When the C interstitial at the coincidence-lattice interface between Si-terminated CoSi<sub>2</sub>(111) and Ru(0001) (0.86 nm² of interface per solute atom, supercell with 7:13 surface cells, rotation angle 5.2°, in-plane strains in Ru of 2% and 2%) is calculated with r2SCAN meta-GGA (remark: not checked against measurements; an idealized interface, with no sites tried inside the Ru; it's nearly two separate defects in one place; the conductor would break within itself first), the free-surface segregation energy from its most stable form, which pushes one Co off its site into an interstice, in bulk CoSi2 (negative if bound) (solute on the CoSi2 fracture surface) is -1.06 eV.